Calculated properties

amorphous HfO₂ with 6.7×10¹⁴ OH/cm², reaction O-H* + HfCp(OMe)3 → O-Hf(OMe)3* + CpH (HfCp(OMe)3 = (cyclopentadienyl)trimethoxohafnium) at a full inhibitor layer of (dimethylamino)trimethylsilane (bound by SiMe3(NMe2) + H* → SiC3H9* + C2H7N; 2.5 per nm²), 1.19 nm² cell, gas at 10 Pa | transition-state theory on ωB97M-V//r2SCAN+rVV10 (remark: not checked against measurements; one patch of a glass that a learned potential made; with estimated vibrations) | log10 of the rate constant from the adsorbed state in s⁻¹ at 250 °C: -11.8